Computed values

Compound; Space group; System; Theory; Remark; Result
AlGa4Sb2As3; Cm; -; BLYP; doubtful: it includes the strain energy of another functional's geometry; E_mix (ref. Al5Sb2As3 and Ga5Sb2As3, both Cm) -2.424 meV per atom
AgSO4 (silver(II) sulfate); P-1; +3% (010) biaxial strain; PET-OMAD-S (machine-learned potential); -; "energy relative to the unstrained structure 2.611 meV per atom; average in-plane normal stress (+ tensile, − compressive) 0.965 GPa"
3R-silver gallium oxide; -; -3% (0001) biaxial strain, out-of-plane dimension fixed; LAK; -; "energy relative to the unstrained structure 26.59 meV per atom; average in-plane normal stress (+ tensile, − compressive) -11.58 GPa"
Ba1 Cd1 Cu2 Hg1; F222; -; PBEsol; -; "DOS near EF (about ±0.4 eV) 0.510 states/eV per atom; maximum phonon frequency at Γ (simulation cell) 181.6 cm-1"